Calculated properties

## ordered PbS₀.₇₅Te₀.₂₅ (Pm), neutral Te on the S site (site 1 of 3), relative to the pure elements, supercell of 32 atoms
MACE-MPA-0 (machine-learned potential) results
remark: doubtful: it includes the strain energy of another functional's geometry
formation enthalpy: 0.37 eV

## ordered HfSb₀.₅As₀.₂₅P₀.₂₅, (112̄0)-oriented slab, thickness ≈ 8 Å, N substituted for the outermost P
DFT-PBEsol results
calculated bandgap energy: 0.00 eV

## AuSn (Pnma), (001) slab, 11.1 Å thick film
DFT-PBEsol results
E_vac − EF: 4.29 eV

## Zn₂Cr₃AlSe₈ (R3̄m), neutral vacant Se site (next to 1 Al, 2 Cr and 1 Zn), 28 atoms/cell
DFT-PBEsol results
remark: doubtful: the moment doesn't fit the electron count, so bands are partly filled on this k-mesh
net spin magnetic moment per cell: 19.46 μ_B
largest local magnetic moment (spin contribution): 3.180 μ_B

## Ti2Ru (Cmcm), (110) surface, 8.9 Å film
DFT-PBEsol results
E_surf: 2.72 J/m2

## Ta₂Ni₃Ge (P6₃/mmc), (101̄0) slab, 8.4 Å thick film
HSE12 results
calculated bandgap energy: 0.00 eV

## Y₃NiAlS₇ (P6₃)
SCAN+rVV10 results
remark: doubtful: it includes the strain energy of another functional's geometry
ΔHf: -1.94 eV per atom

## MnP-type vanadium monosulfide, (010) slab, 7.9 Å thick film
DFT-r2SCAN results
density of states within about 0.2 eV of the Fermi energy: 1.006 states/eV per atom